Relaxed structures from a DFT study of interstitial H in amorphous In-Hf oxide (In:Hf = 5:1)

They can include metastable forms and reference structures, such as a clean host or a free molecule. Learned potentials proposed many of the starting structures, and made any amorphous part.

A periodic cell (HHf10In50O95, charge +1), relaxed in HSE06:
156
Lattice="12.6214 0 0 0 12.6214 0 0 0 12.6214" pbc="T T T"
O 4.917 11.51 0.033
O 1.882 0.426 0.055
O 7.896 0.698 0.109
O 2.344 6.53 0.055
O 6.609 3.597 0.153
O 0.533 3.361 0.325
O 3.945 8.941 0.266
In 9.717 12.337 0.413
O 9.642 10.269 0.489
In 2.511 2.406 0.595
In 0.528 5.826 0.694
In 2.972 10.861 0.661
O 12.188 7.881 0.845
In 5.977 0.449 0.851
O 5.341 6.165 0.935
O 8.278 5.707 1.042
O 0.955 10.356 1.03
In 0.314 12.301 1.165
O 4.549 1.82 1.34
O 3.321 4.299 1.327
In 10.111 6.878 1.372
O 11.215 0.715 1.509
In 11.5 2.993 1.589
In 3.621 7.251 1.628
O 9.442 2.969 1.726
O 11.371 5.246 1.668
In 5.338 3.963 1.764
O 6.82 10.191 1.804
In 6.9 7.215 1.964
O 8.73 8.099 2.286
Hf 8.839 10.068 2.412
In 0.21 9.02 2.476
O 3.41 11.509 2.609
O 8.977 12.15 2.575
O 2.105 2.289 2.692
O 1.023 5.344 2.713
O 2.171 8.293 2.667
In 8.457 4.396 2.774
O 5.313 8.226 2.973
O 11.05 10.248 2.962
O 5.835 12.514 3.017
In 3.973 1.126 3.249
O 7.097 2.471 3.192
O 6.511 5.195 3.225
Hf 2.65 4.355 3.328
Hf 5.248 10.372 3.257
O 0.424 12.51 3.368
O 9.775 5.828 3.533
O 3.628 6.104 3.62
In 10.922 12.371 3.635
O 11.801 3.128 3.705
O 4.528 3.235 3.737
O 11.588 7.684 3.745
In 7.725 0.606 3.864
Hf 11.947 5.69 3.876
In 0.922 1.848 4.411
O 9.053 9.905 4.436
In 2.002 11.275 4.353
O 0.666 9.586 4.568
In 5.302 6.814 4.729
In 2.197 7.899 4.671
O 3.677 9.995 4.704
O 6.421 10.256 4.733
O 9.71 1.075 4.779
Hf 6.308 3.54 4.769
O 2.753 0.65 4.867
O 1.807 3.691 5.031
O 8.373 4.027 5.021
Hf 11.061 9.317 4.991
In 10.27 3.025 5.231
O 0.875 6.369 5.185
O 7.251 7.448 5.259
In 8.961 6.187 5.429
O 10.939 11.346 5.523
O 11.079 5.041 5.631
O 5.585 5.061 5.823
O 7.503 12.605 5.836
Hf 7.741 9.326 5.893
O 3.799 7.652 6.043
O 12.557 1.107 6.092
O 9.739 8.195 6.144
O 5.836 2.519 6.434
In 1.544 5.01 6.622
O 1.812 11.291 6.561
In 4.248 10.075 6.688
In 9.328 12.394 6.774
In 12.434 11.701 6.934
O 4.569 12.133 6.953
In 2.797 0.478 7.056
O 11.911 9.454 7.15
In 6.254 0.655 7.344
O 10.377 2.895 7.329
O 6.106 9.329 7.254
O 9.061 5.947 7.478
O 8.702 10.378 7.511
O 1.96 2.223 7.623
O 3.369 5.085 7.623
Hf 5.313 4.241 7.694
In 10.952 5.128 7.75
In 12.393 2.174 7.878
O 1.5 7.06 7.918
O 0.188 4.287 7.967
Hf 3.678 7.061 8.048
O 10.929 0.077 8.082
O 5.549 6.356 8.243
In 10.162 8.651 8.235
In 1.03 9.235 8.335
O 3.154 9.172 8.311
O 8.165 0.984 8.445
O 7.177 4.163 8.384
In 8.845 3.024 8.824
In 7.518 6.29 8.791
O 4.721 2.755 8.941
O 11.278 6.908 8.976
O 0.417 11.238 9.023
In 6.887 9.956 9.052
O 6.257 12.021 9.104
O 8.246 8.281 9.335
O 3 0.421 9.516
In 2.659 2.62 9.52
O 10.533 4.128 9.685
In 0.855 6.402 9.787
O 0.363 1.758 9.935
In 11.06 11.66 9.879
O 3.233 6.92 10.071
O 10.604 9.651 10.176
O 1.709 4.475 10.269
Hf 7.665 0.298 10.428
O 0.923 8.519 10.427
O 5.145 9.743 10.37
In 4.516 11.9 10.431
O 7.849 2.435 10.6
O 8.267 5.617 10.602
In 10.276 6.043 10.649
In 1.319 12.377 10.616
O 5.322 5.025 10.804
In 3.189 8.83 10.81
O 9.693 0.18 10.938
In 5.633 2.939 10.87
In 12.376 3.523 10.935
O 7.638 10.787 10.974
O 5.798 0.858 11.207
O 2.692 10.834 11.154
H 10.54 1.753 11.444
O 12.223 5.631 11.373
In 8.84 9.084 11.417
O 3.508 2.954 11.451
In 3.376 5.187 11.491
O 12.179 11.502 11.711
In 12.108 9.26 11.841
O 10.619 2.589 11.944
In 6.817 5.82 12.034
O 10.138 7.601 11.986
O 7.14 8.031 12.356
In 5.944 9.703 12.398
In 8.517 2.785 12.546

A periodic cell (HHf10In50O95, charge +1), relaxed in r2SCAN:
156
Lattice="12.6214 0 0 0 12.6214 0 0 0 12.6214" pbc="T T T"
O 1.933 0.413 0.041
O 7.903 0.721 0.049
O 4.908 11.506 0.039
O 6.62 3.66 0.059
O 2.302 6.63 0.052
O 0.619 3.409 0.335
O 3.954 8.944 0.266
In 9.766 12.404 0.32
O 9.688 10.303 0.446
In 2.527 2.4 0.587
In 0.509 5.807 0.671
In 2.966 10.866 0.653
In 6 0.447 0.834
O 12.166 7.886 0.831
O 5.363 6.168 0.921
O 0.924 10.345 0.957
O 8.325 5.714 1.051
In 0.321 12.319 1.13
O 4.581 1.852 1.33
O 3.336 4.353 1.26
In 10.145 6.923 1.382
O 11.228 0.733 1.498
In 11.418 3.028 1.514
In 3.627 7.271 1.627
In 5.368 3.961 1.742
O 11.369 5.261 1.695
O 9.335 2.823 1.849
O 6.823 10.209 1.825
In 6.92 7.237 1.992
O 8.747 8.137 2.289
Hf 8.864 10.114 2.364
In 0.206 9.033 2.456
O 8.978 12.189 2.511
O 2.179 8.354 2.639
O 3.41 11.517 2.613
O 2.155 2.313 2.685
O 1.049 5.41 2.696
In 8.473 4.394 2.761
O 11.038 10.27 2.936
O 5.303 8.248 2.952
O 5.836 12.509 3.01
O 6.982 2.485 3.152
O 6.527 5.239 3.224
Hf 5.231 10.384 3.239
In 4.006 1.158 3.264
Hf 2.652 4.386 3.303
O 0.443 12.523 3.334
O 9.78 5.84 3.522
O 3.626 6.14 3.615
In 10.922 12.413 3.587
O 11.821 3.156 3.654
O 4.514 3.312 3.731
O 11.556 7.702 3.705
In 7.739 0.65 3.806
Hf 11.966 5.712 3.855
In 1.988 11.297 4.342
In 0.928 1.875 4.375
O 8.998 9.97 4.404
O 0.62 9.615 4.554
In 5.319 6.83 4.7
In 2.232 7.966 4.658
O 3.593 9.921 4.671
O 9.694 1.092 4.757
Hf 6.317 3.566 4.752
O 6.273 10.239 4.821
O 2.76 0.671 4.873
O 1.79 3.742 4.994
O 8.372 4.008 5.003
Hf 11.05 9.342 4.958
In 10.306 3.037 5.182
O 0.877 6.445 5.161
O 7.264 7.485 5.212
In 8.966 6.216 5.389
O 10.923 11.368 5.485
O 11.118 5.053 5.612
O 5.646 5.107 5.84
O 7.496 12.557 5.764
Hf 7.737 9.364 5.878
O 12.519 1.136 6.03
O 3.853 7.65 6.061
O 9.726 8.226 6.112
O 5.794 2.498 6.388
In 1.517 5.054 6.591
In 4.3 10.008 6.63
O 1.804 11.277 6.552
In 9.33 12.429 6.732
In 12.429 11.723 6.889
O 4.574 12.08 6.893
In 2.809 0.454 7.079
O 11.904 9.469 7.122
In 6.256 0.604 7.282
O 10.373 2.905 7.285
O 6.12 9.209 7.284
O 9.064 5.948 7.425
O 8.693 10.397 7.502
O 1.956 2.229 7.583
Hf 5.286 4.183 7.634
O 3.374 5.081 7.567
In 10.951 5.117 7.73
In 12.383 2.174 7.856
O 1.507 7.048 7.897
O 10.949 0.141 8.043
O 0.206 4.301 7.978
Hf 3.643 7.061 8.048
In 10.174 8.654 8.22
O 7.147 4.164 8.346
O 3.159 9.16 8.294
In 1.039 9.268 8.307
O 8.146 0.975 8.376
O 5.487 6.248 8.478
In 7.544 6.299 8.729
In 8.831 3.008 8.785
O 4.699 2.783 8.96
O 11.267 6.894 8.968
O 0.416 11.258 8.994
In 6.874 9.925 9.058
O 6.244 11.992 9.071
O 8.263 8.265 9.325
O 3.01 0.423 9.467
In 2.611 2.64 9.512
O 10.501 4.112 9.638
In 0.809 6.375 9.758
In 11.06 11.684 9.83
O 0.406 1.762 9.926
H 5.241 5.636 9.961
O 3.221 6.864 10.077
O 10.624 9.658 10.158
O 1.688 4.458 10.285
Hf 7.646 0.288 10.391
O 0.919 8.52 10.4
O 5.116 9.697 10.359
In 4.499 11.861 10.408
O 7.809 2.421 10.549
O 8.228 5.572 10.559
In 1.317 12.394 10.594
In 10.256 5.994 10.664
O 9.618 0.103 10.845
O 5.273 5.134 10.825
In 3.152 8.786 10.835
In 5.652 2.901 10.853
In 12.282 3.46 10.987
O 7.574 10.756 10.997
O 2.672 10.822 11.131
O 5.767 0.823 11.194
O 3.559 2.978 11.444
O 12.212 5.625 11.357
In 8.866 9.108 11.405
In 3.253 5.148 11.604
O 12.159 11.575 11.688
In 12.124 9.3 11.839
O 10.109 7.578 11.968
O 10.625 2.919 12.142
In 6.9 5.864 12.075
O 7.167 8.039 12.375
In 5.954 9.709 12.384
In 8.596 2.821 12.496

A periodic cell (HHf10In50O95, charge +1), relaxed in HSE06:
156
Lattice="12.6214 0 0 0 12.6214 0 0 0 12.6214" pbc="T T T"
O 1.902 0.435 0.037
O 4.911 11.506 0.034
O 7.894 0.72 0.063
O 6.62 3.667 0.063
O 2.301 6.594 0.069
O 0.601 3.409 0.336
O 3.952 8.94 0.255
In 9.739 12.387 0.334
O 9.652 10.303 0.454
In 2.519 2.409 0.589
In 2.97 10.854 0.649
In 0.5 5.798 0.671
In 5.991 0.443 0.836
O 12.159 7.909 0.81
O 5.37 6.184 0.926
O 0.934 10.362 0.981
O 8.305 5.74 1.064
In 0.317 12.323 1.131
O 4.586 1.851 1.326
O 3.342 4.342 1.273
In 10.132 6.927 1.361
O 11.212 0.712 1.477
In 11.399 3.035 1.513
In 3.625 7.265 1.624
In 5.362 3.974 1.737
O 11.36 5.282 1.696
O 9.318 2.866 1.839
O 6.816 10.185 1.818
In 6.911 7.272 1.969
O 8.747 8.13 2.288
Hf 8.857 10.105 2.374
In 0.209 9.028 2.45
O 8.972 12.175 2.534
O 2.175 8.329 2.644
O 3.405 11.494 2.6
O 2.154 2.308 2.678
O 1.035 5.387 2.693
In 8.476 4.426 2.765
O 11.04 10.263 2.939
O 5.305 8.236 2.965
O 5.825 12.5 2.998
In 4.012 1.168 3.249
O 6.991 2.432 3.199
O 6.52 5.191 3.21
Hf 5.232 10.381 3.241
Hf 2.65 4.378 3.298
O 0.429 12.529 3.332
O 9.781 5.856 3.536
O 11.8 3.118 3.646
O 3.635 6.125 3.6
In 10.919 12.398 3.589
O 4.515 3.296 3.727
O 11.583 7.708 3.715
In 7.735 0.616 3.829
Hf 11.961 5.718 3.857
In 1.993 11.297 4.33
In 0.916 1.868 4.359
O 9.02 9.949 4.413
O 0.644 9.616 4.54
Hf 6.319 3.554 4.743
In 5.308 6.822 4.705
In 2.222 7.958 4.656
O 3.619 9.951 4.688
O 2.765 0.668 4.838
O 9.709 1.075 4.766
O 6.324 10.251 4.787
O 1.784 3.722 4.988
O 8.379 4.017 4.989
Hf 11.055 9.343 4.96
In 10.291 3.03 5.182
O 0.892 6.426 5.163
O 7.253 7.473 5.23
In 8.959 6.219 5.393
O 10.946 11.364 5.489
O 11.117 5.036 5.605
O 5.648 5.102 5.833
O 7.509 12.57 5.788
Hf 7.736 9.356 5.877
O 3.833 7.645 6.047
O 12.58 1.131 6.065
O 9.736 8.221 6.119
O 5.801 2.502 6.404
O 1.806 11.313 6.532
In 1.53 5.035 6.579
In 4.278 10.048 6.65
In 9.338 12.405 6.737
In 12.437 11.72 6.901
O 4.561 12.115 6.925
In 2.798 0.489 7.024
O 11.913 9.462 7.137
In 6.264 0.609 7.289
O 10.383 2.894 7.284
O 6.105 9.262 7.271
O 9.064 5.944 7.42
O 3.38 5.092 7.543
O 8.694 10.391 7.493
O 1.984 2.239 7.607
Hf 5.299 4.193 7.633
In 10.945 5.109 7.718
In 12.408 2.197 7.854
O 1.507 7.049 7.916
O 10.938 0.094 8.046
O 0.203 4.312 7.951
Hf 3.636 7.061 8.038
In 10.175 8.649 8.217
O 7.162 4.165 8.342
O 3.144 9.166 8.273
In 1.03 9.255 8.326
O 8.147 0.98 8.389
O 5.492 6.25 8.475
In 7.549 6.295 8.727
In 8.832 3.004 8.783
O 4.7 2.833 8.993
O 11.257 6.883 8.961
O 0.423 11.252 8.998
In 6.874 9.935 9.052
O 6.25 12.002 9.078
O 8.258 8.271 9.301
O 3.01 0.441 9.514
In 2.624 2.636 9.531
O 10.492 4.115 9.626
In 0.8 6.365 9.751
In 11.062 11.669 9.839
O 0.39 1.781 9.917
H 5.245 5.643 9.976
O 3.24 6.887 10.076
O 10.629 9.647 10.164
O 1.695 4.466 10.273
Hf 7.651 0.294 10.396
O 0.928 8.51 10.4
O 5.113 9.723 10.351
In 4.504 11.879 10.415
O 7.814 2.422 10.557
O 8.223 5.601 10.561
In 1.322 12.389 10.594
In 10.256 5.988 10.65
O 5.273 5.152 10.84
In 3.172 8.802 10.82
O 9.619 0.076 10.864
In 5.649 2.907 10.873
In 12.27 3.454 10.996
O 7.577 10.741 10.982
O 2.677 10.822 11.14
O 5.772 0.832 11.196
O 12.212 5.616 11.348
In 8.869 9.103 11.402
O 3.555 2.999 11.459
In 3.248 5.159 11.579
O 12.184 11.543 11.673
In 12.157 9.307 11.824
O 10.08 7.553 11.961
O 10.61 2.95 12.149
In 6.903 5.871 12.08
O 7.156 8.049 12.365
In 5.952 9.715 12.37
In 8.587 2.811 12.501

A periodic cell (HHf10In50O95, charge +1), relaxed in r2SCAN:
156
Lattice="12.6214 0 0 0 12.6214 0 0 0 12.6214" pbc="T T T"
O 7.912 0.717 0.05
O 2.389 6.497 0.026
O 1.879 0.482 0.065
O 6.651 3.581 0.147
O 4.948 11.529 0.059
O 0.62 3.436 0.347
O 3.713 9.067 0.305
In 9.754 12.377 0.313
O 9.665 10.284 0.427
In 2.527 2.496 0.628
In 2.954 11.183 0.614
In 0.572 5.747 0.666
O 12.245 7.868 0.798
In 6.022 0.496 0.851
O 5.398 6.149 0.916
O 8.311 5.741 1.038
H 3.044 8.786 0.976
O 1.021 10.407 1.046
In 0.258 12.309 1.134
O 4.539 1.826 1.361
In 10.165 6.911 1.404
O 11.186 0.743 1.499
In 11.41 3.044 1.533
O 3.417 4.393 1.484
O 11.417 5.275 1.705
In 5.42 3.849 1.828
In 3.594 6.751 1.761
O 6.811 10.13 1.806
O 9.333 2.857 1.881
In 6.907 7.296 1.915
O 8.759 8.127 2.291
In 0.271 9.002 2.414
Hf 8.882 10.099 2.359
O 2.272 8.209 2.508
O 8.95 12.176 2.508
O 3.413 11.574 2.633
O 2.133 2.308 2.726
O 1.108 5.348 2.721
In 8.442 4.434 2.766
O 11.043 10.257 2.902
O 5.28 8.174 2.97
O 5.847 12.472 2.991
O 6.959 2.463 3.176
Hf 5.208 10.326 3.21
In 3.994 1.102 3.3
O 6.487 5.193 3.26
O 0.401 12.531 3.347
Hf 2.655 4.283 3.477
O 9.794 5.835 3.523
In 10.884 12.409 3.587
O 11.807 3.151 3.667
O 11.583 7.691 3.653
In 7.71 0.616 3.829
O 3.606 6.066 3.822
O 4.495 3.199 3.855
Hf 11.998 5.702 3.858
In 1.961 11.3 4.335
In 0.877 1.843 4.394
O 9.008 9.981 4.393
O 0.673 9.572 4.476
In 2.294 7.948 4.596
O 3.575 9.918 4.623
O 9.663 1.084 4.776
Hf 6.323 3.534 4.822
In 5.37 6.822 4.756
O 6.272 10.204 4.769
O 2.712 0.655 4.899
Hf 11.067 9.336 4.92
O 8.376 4.021 5.022
O 1.684 3.707 5.11
O 0.895 6.467 5.145
In 10.288 3.042 5.184
O 7.291 7.486 5.256
In 8.995 6.218 5.409
O 10.937 11.354 5.463
O 11.113 5.075 5.619
O 7.473 12.505 5.787
O 5.606 5.063 5.858
Hf 7.742 9.38 5.869
O 12.482 1.128 6.057
O 3.873 7.722 6.065
O 9.754 8.235 6.069
O 5.847 2.506 6.471
In 1.512 5.129 6.64
In 4.279 10.019 6.601
O 1.783 11.243 6.552
In 9.317 12.417 6.739
In 12.407 11.731 6.898
O 4.556 12.086 6.891
In 2.782 0.445 7.095
O 11.905 9.467 7.087
In 6.242 0.611 7.303
O 10.373 2.92 7.288
O 6.124 9.303 7.263
O 9.084 6.053 7.471
O 8.716 10.376 7.501
O 1.929 2.221 7.598
O 3.375 5.117 7.625
Hf 5.317 4.254 7.727
In 10.93 5.129 7.743
In 12.385 2.209 7.857
O 1.514 7.086 7.876
O 0.192 4.339 7.997
Hf 3.71 7.091 8.046
O 10.92 0.126 8.051
O 5.563 6.378 8.241
In 10.159 8.629 8.188
In 1.046 9.275 8.241
O 3.17 9.208 8.32
O 8.147 0.971 8.39
O 7.205 4.184 8.353
In 8.85 2.998 8.808
In 7.528 6.297 8.798
O 4.703 2.76 8.947
O 11.285 6.908 8.986
O 0.403 11.265 8.99
In 6.859 9.933 9.064
O 6.241 12 9.083
O 8.24 8.284 9.348
O 2.991 0.451 9.448
In 2.631 2.66 9.506
O 10.521 4.109 9.651
In 0.806 6.393 9.728
In 11.046 11.66 9.829
O 0.385 1.775 9.936
O 3.255 6.974 10.056
O 10.596 9.643 10.127
O 1.722 4.498 10.231
Hf 7.652 0.312 10.398
O 0.909 8.546 10.371
O 5.091 9.729 10.42
In 4.502 11.924 10.381
O 7.832 2.424 10.57
O 8.286 5.596 10.6
In 1.276 12.441 10.572
O 5.376 5.032 10.722
In 10.289 6 10.688
O 9.622 0.1 10.847
In 3.091 8.906 10.754
In 5.648 2.937 10.874
In 12.292 3.477 10.987
O 7.568 10.762 11.004
O 2.679 10.936 11.115
O 5.766 0.852 11.203
In 3.408 5.232 11.358
O 12.243 5.632 11.356
In 8.841 9.075 11.384
O 3.528 3.002 11.474
O 12.153 11.523 11.703
In 12.047 9.224 11.788
In 6.844 5.78 12.037
O 10.168 7.621 11.983
O 10.643 2.944 12.162
O 7.121 8.035 12.348
In 6.006 9.77 12.375
In 8.62 2.818 12.519

A periodic cell (HHf10In50O95, charge +1), relaxed in HSE06:
156
Lattice="12.6214 0 0 0 12.6214 0 0 0 12.6214" pbc="T T T"
O 2.387 6.445 0.049
O 1.861 0.481 0.07
O 7.907 0.713 0.066
O 4.947 11.532 0.054
O 6.651 3.589 0.174
O 0.597 3.428 0.349
O 3.7 9.083 0.255
In 9.744 12.37 0.31
O 9.643 10.295 0.418
In 2.513 2.5 0.632
In 2.953 11.173 0.61
In 0.566 5.721 0.665
O 12.251 7.883 0.786
In 6.018 0.483 0.855
O 5.425 6.277 0.931
H 3.052 8.738 0.903
O 8.293 5.817 1.047
O 1.037 10.431 1.095
In 0.253 12.309 1.14
O 4.534 1.801 1.363
In 10.169 6.921 1.37
O 11.17 0.722 1.489
In 11.38 3.051 1.546
O 3.463 4.383 1.515
O 11.41 5.294 1.705
In 3.595 6.699 1.776
In 6.893 7.508 1.823
O 6.802 10.029 1.786
O 9.3 2.935 1.887
In 5.427 3.776 1.86
O 8.798 8.134 2.284
In 0.299 8.986 2.408
Hf 8.928 10.098 2.368
O 2.29 8.173 2.514
O 8.944 12.162 2.525
O 3.408 11.564 2.628
O 2.128 2.3 2.718
O 1.103 5.311 2.72
In 8.429 4.524 2.755
O 11.048 10.254 2.901
O 5.288 8.173 3.035
O 5.85 12.428 2.962
O 6.931 2.373 3.215
Hf 5.206 10.312 3.229
In 3.988 1.075 3.289
O 6.45 5.076 3.262
O 0.386 12.539 3.352
Hf 2.659 4.255 3.491
O 9.805 5.861 3.543
In 10.886 12.404 3.596
O 11.784 3.106 3.664
O 11.62 7.698 3.662
In 7.7 0.565 3.847
O 3.608 6.039 3.832
O 4.477 3.14 3.884
Hf 12.001 5.71 3.863
In 1.961 11.297 4.331
In 0.865 1.833 4.388
O 9.036 9.954 4.404
O 0.704 9.566 4.459
In 2.308 7.927 4.591
O 3.601 9.95 4.647
O 6.332 10.229 4.743
O 9.673 1.064 4.786
Hf 6.331 3.499 4.814
In 5.376 6.795 4.752
O 2.707 0.647 4.879
Hf 11.08 9.331 4.923
O 8.38 4.021 4.999
O 1.667 3.687 5.114
O 0.913 6.451 5.146
In 10.266 3.035 5.179
O 7.292 7.465 5.274
In 8.998 6.215 5.42
O 10.96 11.346 5.461
O 11.114 5.06 5.614
O 7.479 12.531 5.81
O 5.621 5.045 5.85
Hf 7.743 9.362 5.862
O 12.53 1.122 6.093
O 3.87 7.719 6.054
O 9.772 8.223 6.081
O 5.849 2.508 6.504
O 1.777 11.273 6.542
In 1.518 5.116 6.634
In 4.26 10.046 6.623
In 9.32 12.4 6.74
In 12.409 11.729 6.909
O 4.538 12.11 6.928
In 2.765 0.469 7.064
O 11.915 9.461 7.096
O 6.111 9.338 7.248
In 6.241 0.617 7.308
O 10.38 2.916 7.287
O 9.074 6.028 7.471
O 8.707 10.375 7.482
O 1.945 2.23 7.624
O 3.379 5.126 7.593
Hf 5.325 4.257 7.72
In 10.918 5.115 7.734
In 12.407 2.234 7.853
O 1.514 7.08 7.892
O 10.902 0.078 8.05
O 0.184 4.354 7.984
Hf 3.702 7.088 8.034
O 5.561 6.37 8.247
In 10.161 8.63 8.18
O 3.146 9.212 8.3
In 1.03 9.261 8.258
O 8.15 0.986 8.403
O 7.206 4.189 8.374
In 8.841 3 8.807
In 7.525 6.301 8.803
O 4.691 2.816 8.988
O 11.272 6.897 8.977
In 6.87 9.96 9.036
O 0.406 11.264 8.996
O 6.246 12.027 9.085
O 8.24 8.302 9.314
O 2.981 0.475 9.477
In 2.634 2.667 9.525
O 10.501 4.11 9.651
In 0.781 6.373 9.713
In 11.052 11.659 9.838
O 0.361 1.789 9.933
O 3.288 7.007 10.053
O 10.6 9.645 10.109
O 1.735 4.518 10.213
Hf 7.657 0.332 10.397
O 0.909 8.529 10.362
O 5.092 9.78 10.381
In 4.5 11.958 10.372
O 7.833 2.437 10.587
O 8.273 5.658 10.62
In 1.278 12.438 10.574
In 10.281 6.003 10.671
In 3.106 8.936 10.716
O 5.377 5.04 10.785
O 9.627 0.092 10.856
In 5.636 2.952 10.9
In 12.254 3.458 11.003
O 7.58 10.769 10.972
O 2.687 10.95 11.109
O 5.768 0.867 11.206
In 3.402 5.254 11.328
O 12.229 5.609 11.348
In 8.851 9.083 11.355
O 3.51 3.019 11.495
O 12.17 11.486 11.697
In 12.047 9.201 11.76
O 10.185 7.635 11.956
In 6.84 5.784 12.075
O 10.623 2.933 12.185
O 7.131 8.086 12.284
In 6.019 9.811 12.315
In 8.603 2.804 12.538

A periodic cell (HHf10In50O95, charge -1), relaxed in r2SCAN:
156
Lattice="12.6214 0 0 0 12.6214 0 0 0 12.6214" pbc="T T T"
O 6.66 3.641 0.022
O 1.897 0.38 0.053
O 2.315 6.578 0.071
O 3.975 8.897 0.226
In 9.751 12.338 0.225
O 0.564 3.37 0.378
O 9.763 10.248 0.387
In 2.518 2.382 0.616
In 2.939 10.824 0.568
In 5.959 0.459 0.656
In 0.547 5.675 0.699
O 12.194 7.761 0.895
O 0.875 10.236 0.858
O 8.395 5.744 0.96
O 5.479 6.131 1.094
In 0.284 12.22 1.113
In 10.218 6.862 1.23
O 3.302 4.383 1.282
O 11.175 0.647 1.413
O 4.631 1.875 1.354
In 11.34 2.94 1.53
In 5.332 3.972 1.633
In 3.649 7.225 1.64
O 6.92 9.884 1.712
O 11.352 5.174 1.798
O 9.242 2.897 1.916
In 6.99 7.478 1.95
O 8.98 8.074 2.333
Hf 9.009 10.064 2.348
In 0.235 9.005 2.465
O 3.353 11.383 2.509
O 8.943 12.138 2.527
O 2.21 8.347 2.648
O 5.841 12.273 2.592
O 2.239 2.328 2.687
H 6.823 3.52 2.686
O 1.033 5.379 2.749
In 8.462 4.606 2.768
O 11.095 10.273 2.894
O 5.226 8.25 2.96
Hf 5.163 10.309 3.116
In 4.264 1.191 3.328
Hf 2.696 4.385 3.333
O 0.462 12.442 3.272
O 11.641 2.345 3.603
O 7.079 6.074 3.626
In 10.885 12.609 3.574
O 4.575 3.484 3.683
O 3.62 6.171 3.685
O 9.888 5.751 3.803
O 11.623 7.758 3.816
Hf 11.998 5.802 3.929
In 7.512 12.607 4.003
In 0.982 1.763 4.282
In 2.052 11.27 4.265
O 6.12 1.438 4.411
O 9.076 10.032 4.401
O 6.507 10.514 4.465
O 0.712 9.617 4.553
In 2.252 7.902 4.66
O 3.769 10.053 4.686
O 2.843 0.645 4.758
Hf 6.304 3.401 4.844
O 8.287 3.715 4.808
In 5.365 6.881 4.776
O 9.477 0.961 4.904
O 1.8 3.637 4.969
Hf 11.075 9.429 4.967
In 10.207 2.953 5.098
O 0.924 6.399 5.235
In 8.645 6.592 5.218
O 11.063 11.463 5.442
O 11.528 4.63 5.528
O 7.059 7.871 5.643
O 5.621 5.032 5.818
Hf 7.694 9.774 5.946
O 3.812 7.738 6.07
O 9.736 8.313 6.083
O 7.553 12.07 6.065
O 0.3 1.036 6.17
O 1.963 11.291 6.52
In 1.494 4.886 6.602
O 5.874 2.618 6.661
In 4.04 10.243 6.747
In 9.444 12.52 6.82
In 2.7 0.677 6.93
In 12.553 11.66 6.899
O 4.474 12.304 6.997
O 11.927 9.495 7.088
In 6.263 0.631 7.242
O 10.364 2.853 7.228
O 8.983 5.862 7.159
O 6.024 9.764 7.197
In 10.89 5.113 7.548
O 1.978 2.458 7.629
O 3.338 5.139 7.565
O 8.872 10.45 7.633
Hf 5.287 4.319 7.725
In 12.38 2.207 7.869
O 1.447 7.075 7.911
Hf 3.634 7.092 8.027
O 11.097 0.197 8.054
O 0.147 4.397 8.088
O 5.532 6.461 8.219
In 10.145 8.701 8.169
O 8.178 1.028 8.334
In 0.955 9.15 8.387
O 3.092 9.182 8.366
O 7.153 4.247 8.454
In 7.558 6.345 8.644
In 8.822 3.051 8.762
O 11.17 6.886 8.839
O 4.643 2.881 8.987
O 0.442 11.19 8.988
In 6.839 9.974 9.058
O 6.258 12.06 9.085
O 8.205 8.307 9.257
O 2.946 0.461 9.498
In 2.622 2.635 9.592
O 10.489 4.114 9.57
In 0.796 6.268 9.713
In 11.077 11.644 9.785
O 0.381 1.767 9.93
O 3.177 6.867 10.047
O 10.626 9.642 10.112
O 5.099 9.705 10.304
In 4.475 11.901 10.348
Hf 7.655 0.351 10.35
O 1.68 4.436 10.359
O 0.854 8.434 10.448
O 7.849 2.434 10.535
O 8.255 5.706 10.516
In 10.267 6.005 10.569
In 1.284 12.386 10.598
O 9.616 0.063 10.761
In 5.668 3.014 10.816
O 5.291 5.119 10.833
In 3.135 8.775 10.793
In 12.246 3.44 10.998
O 7.568 10.753 11.001
O 5.755 0.9 11.143
O 2.64 10.797 11.077
In 8.855 9.088 11.33
O 12.172 5.591 11.366
O 3.548 2.945 11.507
In 3.341 5.189 11.524
O 12.135 11.574 11.657
O 10.23 7.648 11.868
In 12.064 9.208 11.863
In 6.853 5.852 12.022
O 10.596 2.877 12.151
O 7.183 8.001 12.292
In 5.965 9.696 12.313
In 8.58 2.823 12.532
O 4.877 11.486 12.521
O 7.925 0.712 12.612
